{"formula": "BiRuSe", "sg": "P21/c", "case": "Br_Se defect", "xc": "hybrid DFT (HSE06)", "remark": "further charges may be stable", "donor level (+/0) above Ev [eV]": 0.94, "donor level (+/0) below Ec [eV]": 0.00}
{"formula": "GaTeS (S content 75%)", "sg": "P63/mmc", "case": "random mixed crystal", "xc": "hybrid DFT (HSE06)", "energy separation between the VBM and the lowest conduction band at the K point [eV]": 2.29}
{"formula": "Au3Bi4La3", "sg": "I-43d", "case": "Bi_i defect", "xc": "r²SCAN+rVV10 with HSE06 band edges", "unpaired electron count at charge +3": 0.00, "unpaired electron count at charge +2": 1, "unpaired electron count at charge +1": 0.00, "unpaired electron count at charge 0": 1}
{"formula": "Ag2O4W", "sg": "Pnnm", "case": "v_Ag defect, site 4e at 0 0 0.28, in equilibrium with the phases into which the crystal would decompose", "xc": "r²SCAN with HSE06 band edges", "remark": "further charges may be stable", "formation energy for EF in the middle of the band gap [eV]": 0.21}
{"formula": "β-Ga2O3", "case": "S_O defect", "xc": "hybrid DFT (HSE06)", "transition level (2+/0) above Ev [eV]": 1.55, "transition level (2+/0) below Ec [eV]": 2.63}
{"formula": "Cu7Ge", "sg": "Fm-3m", "case": "(110) surface plane, terminated by half a plane of Cu over Cu3Ge", "xc": "DFT (r2SCAN)", "electron work function [eV]": 4.43}
{"formula": "Chevrel-phase AgMo6S8", "case": "(01-12) surface plane, terminated by S over S and Mo", "xc": "DFT (r2SCAN)", "direction-averaged surface stress (tensile positive) [N/m]": -0.6}
{"formula": "Cu2RbS4V", "sg": "Ama2", "case": "Mo_V defect, in the growth that favours it most", "xc": "r²SCAN with HSE06 band edges", "remark": "further charges may be stable", "defect formation energy of the +1 charge state for EF at the valence band edge [eV]": -0.87, "defect formation energy of the 0 charge state for EF at the valence band edge [eV]": 0.41}